Calculated properties

compound & space group & case & functional & remark & result \\
\hline
trigonal Cd4SSe2Te & P3m1, No. 156 & -0.75% (0001) biaxial strain & PET-OMat-S (machine-learned potential) & - & E_strain 0.780 meV per atom; average in-plane stress (tensile positive) -0.568 GPa \\
hexagonal WMo6C7 & P-6m2, No. 187 & -0.8% (11-20) biaxial strain & MACE-MPA-0 (machine-learned potential) & - & E_strain 3.012 meV per atom; average in-plane stress (tensile positive) -5.918 GPa \\
NaAlSi & P4/nmm & -0.5% biaxial strain in the (110) plane & PET-OMat-S (machine-learned potential) & - & E_strain 0.227 meV per atom; average in-plane stress (tensile positive) -0.353 GPa \\
GeSe & - & free-standing 2D crystal, strained +2.25% along both in-plane axes & PET-OMat-S (machine-learned potential) & doubtful: it relaxed to a cell whose proportions differ from the given one's by over 8% & E_strain 4.935 meV per atom; mean in-plane stress (σ_xx + σ_yy)/2 (negative in compression) 0.639 N/m \\
monoclinic GeSi2 & Cm, No. 8 & uniaxial strain ∥ [001]: +1.5% & GFN1-xTB (tight binding) & - & E_strain 1.395 meV per atom; uniaxial stress (tension positive) 1.329 GPa \\
trigonal K3ClI2 & P-3m1, No. 164 & (11-20) in-plane biaxial strain of +2.4%, no out-of-plane cell relaxation & DFT (r2SCAN) & - & E_strain 4.281 meV per atom; average in-plane stress (tensile positive) 0.679 GPa \\
monoclinic ordered GaAs0.75P0.25 & Cm, No. 8 & -3% (001) biaxial strain & PET-MAD-S 1.6 (machine-learned potential) & - & E_strain 17.72 meV per atom; average in-plane stress (tensile positive) -4.431 GPa \\
ZnGeSi2N4 & I-4 & -1% uniaxial strain along [001] & DFT-PBEsol & - & E_strain 0.377 meV per atom; uniaxial stress (tension positive) -0.937 GPa \\
monoclinic Nb2W5 & C2/m, No. 12 & uniaxial strain ∥ [100]: -1% & MACE-MPA-0 (machine-learned potential) & - & E_strain 1.493 meV per atom; uniaxial stress (tension positive) -2.906 GPa \\
zinc-blende Si0.5Ge0.5 & - & -2.25% (001) biaxial strain & WC & - & E_strain 10.69 meV per atom; average in-plane stress (tensile positive) -3.692 GPa \\
tetragonal Ba2SnTiO6 & P4/mmm, No. 123 & -3% (001) biaxial strain & PET-MAD-S 1.6 (machine-learned potential) & - & E_strain 27.01 meV per atom; average in-plane stress (tensile positive) -11.37 GPa \\
monoclinic ordered Ge0.25Si0.75 & C2/m, No. 12 & uniaxial strain ∥ [100]: +1.5% & MACE-MPA-0 (machine-learned potential) & - & E_strain 2.054 meV per atom; uniaxial stress (tension positive) 2.075 GPa \\
tetragonal ordered Mg0.2Zn0.8O & I-4m2, No. 119 & uniaxial strain ∥ [001]: -2.25% & SevenNet-0 (machine-learned potential) & - & E_strain 0.919 meV per atom; uniaxial stress (tension positive) -1.011 GPa \\
monoclinic BaPCl & Cc, No. 9 & -2% (001) biaxial strain & DFT-PBEsol & - & E_strain 4.020 meV per atom; average in-plane stress (tensile positive) -1.075 GPa \\
TaNbO5 & P21/m & +2.4% biaxial strain in the (001) plane & DFT-PBEsol & - & E_strain 22.60 meV per atom; average in-plane stress (tensile positive) 10.90 GPa \\
hexagonal HfZr5N6 & P-6m2, No. 187 & +2.4% (11-20) biaxial strain & PET-OMat-S (machine-learned potential) & - & E_strain 20.03 meV per atom; average in-plane stress (tensile positive) 10.75 GPa \\
NbAs & I41md & +1.5% biaxial strain in the (100) plane & PET-OMat-S (machine-learned potential) & - & E_strain 4.985 meV per atom; average in-plane stress (tensile positive) 2.988 GPa \\
Fe2Co7Ni & P3m1 & +4.5% biaxial strain in the (0001) plane & MEAM (force field) & - & E_strain 42.30 meV per atom; average in-plane stress (tensile positive) 12.22 GPa \\
TiBiFe2O6 & R3 & +1% biaxial strain in the (0001) plane & CHGNet 0.3.0 (machine-learned potential) & - & E_strain 1.512 meV per atom; average in-plane stress (tensile positive) 2.006 GPa \\
orthorhombic ordered W0.5Mo0.5N & Pmm2, No. 25 & +1% (001) biaxial strain & PET-OMAD-S (machine-learned potential) & - & E_strain 3.604 meV per atom; average in-plane stress (tensile positive) 5.936 GPa \\
W3Mo & P2/m & +3% shear strain between [001] and [010] & EAM (force field) & - & E_strain 6.572 meV per atom; shear stress σ_s 4.426 GPa \\
monoclinic ordered Sn0.5Si0.5Se2 & C2, No. 5 & +1% (001) biaxial strain & MACE-MPA-0 (machine-learned potential) & - & E_strain 0.695 meV per atom; average in-plane stress (tensile positive) 0.329 GPa \\
monoclinic TiFe5Co6 & P2/m, No. 10 & [001], [010] shear strain component = +0.75% & EAM (force field) & - & E_strain 0.250 meV per atom; shear stress σ_s 0.909 GPa \\
β-quartz SiO2 & - & (0001) in-plane biaxial strain of -3%, no out-of-plane cell relaxation & PET-OMat-S+D3(BJ) (machine-learned potential) & - & E_strain 21.73 meV per atom; average in-plane stress (tensile positive) -8.670 GPa \\
monoclinic FeCo2Pt & P2/m, No. 10 & [010], [100] shear strain component = +1.12% & EAM (force field) & - & E_strain 0.328 meV per atom; shear stress σ_s 0.778 GPa \\
rhombohedral Bi2Te3 & R-3m, No. 166 & -1.6% (0001) biaxial strain & DFT (LDA) & - & E_strain 3.778 meV per atom; average in-plane stress (tensile positive) -1.172 GPa \\
In3AlSb3As & Pm & +3.6% uniaxial strain along [010] & MACE-MPA-0 (machine-learned potential) & - & E_strain 6.376 meV per atom; uniaxial stress (tension positive) 1.717 GPa \\
PtNi3 & Cmmm & +3% shear strain between [010] and [100] & MACE-MPA-0 (machine-learned potential) & - & E_strain 4.402 meV per atom; shear stress σ_s 3.818 GPa \\
PtNi3AuZn3 & P-4m2 & -1.6% biaxial strain in the (100) plane & DFT-PBE & - & E_strain 3.843 meV per atom; average in-plane stress (tensile positive) -2.929 GPa \\
monoclinic InGa5N6 & Cm, No. 8 & +4.5% (001) biaxial strain & DFT-PBEsol & - & E_strain 42.26 meV per atom; average in-plane stress (tensile positive) 12.34 GPa \\
monoclinic ordered Zr0.25Ti0.75Si & Pm, No. 6 & +1% (001) biaxial strain & PET-MAD-S 1.6 (machine-learned potential) & - & E_strain 2.621 meV per atom; average in-plane stress (tensile positive) 2.667 GPa \\
W2MoO9 & P-3m1 & +3% biaxial strain in the (0001) plane & DFT-PBE & doubtful & E_strain 21.49 meV per atom \\